Simulation summary

## monoclinic Cs2 Se4 Si1 (C2/m), p-type conduction
r2SCAN with spin–orbit coupling results
900 K Seebeck coefficient when doped to 1e+18 carriers per cubic centimeter: 710 μV K⁻¹
900 K Seebeck coefficient when doped to 1e+19 carriers per cubic centimeter: 512 μV K⁻¹
900 K Seebeck coefficient when doped to 1e+20 carriers per cubic centimeter: 314 μV K⁻¹
900 K Seebeck coefficient when doped to 1e+21 carriers per cubic centimeter: 121 μV K⁻¹

## tetragonal ordered CaSe$_{0.5}$S$_{0.5}$ (P4/mmm), 600 K
r²SCAN results
single-grain lattice thermal conductivity κ$_l$ (a axis, 100 nm grain): 4.2 W/mK
grain-interior phonon thermal conductivity parallel to b at 100 nm grain size: 4.2 W/mK
c-axis lattice thermal conductivity of a single 100 nm grain: 3.4 W/mK

## Ba2SrSc2O6 (I4/mmm)
r²SCAN results
ω$_{max}$: 681 cm^-1
frequency of the highest longitudinal optical (LO) mode at the Γ point: 662 cm^-1
mean phonon frequency: 276 cm^-1
Debye temperature from the mean phonon frequency: 530 K
largest frequency gap in the phonon band structure: 0 cm^-1
zero-point energy correction: 51.3 meV per atom

## monoclinic Ag3 Sc2 Se6 Y1 (C2/m)
r²SCAN results
constant-volume specific heat capacity at 298 K: 0.297 kJ/(kg K)